crystal	space group	case	theory	remark	result
Co6BGe2	P-62m	neutral Co_Ge, 27-atom supercell, referenced to the pure elements	HSE06	doubtful: it includes the strain energy of another functional's geometry	defect formation energy -0.78 eV
Mg2PdAu6(010) surface	C2/m	7.9 Å thin film	r2SCAN+SOC	-	calculated band gap 0.00 eV
CaRuGa2	Pnma	-	PBEsol	without LO-TO splitting	top optical phonon 266 cm-1
ordered In0.6Ga0.4P0.2Sb0.8(100) surface	Imm2	6.6 Å thin film	PBEsol	-	density of states within about 0.2 eV of the Fermi level 0.099 states/eV per atom
La4Ga2Al(10-11) surface	R-3m	13.3 Å thin film	r2SCAN+D3(BJ)	-	work function 2.65 eV
SrPdNiGa5	Imm2	(010) surface, 17.8 Å film	HSE12s	-	work function 3.90 eV
GeBiSbTe4	C2/m	free-standing 2D crystal, 1L	r2SCAN+rVV10	-	mean distance to the nearest neighbour 2.984 Å; height between the outermost atoms 10.96 Å; lattice constant a 4.284 Å; lattice constant b 7.434 Å
BaYAgTe3	Cmcm	-	r2SCAN	-	energy of formation -1.50 eV/atom
Pt9Zn2In	P4/mmm	neutral V_Pt (site 1 of 4), 24-atom supercell, referenced to the pure elements	PBEsol	-	defect formation energy 1.27 eV
In2ZrTe3(010) surface	C2/m	19.2 Å thin film	PBEsol	-	calculated band gap 0.00 eV
Nb2W2Mo3	C2/m	(001) surface, 21.1 Å film	HSE06	-	density of states within about 0.2 eV of the Fermi level 0.486 states/eV per atom
Zr3Ge2	P4/mbm	-	r2SCAN	-	energy of formation -0.90 eV/atom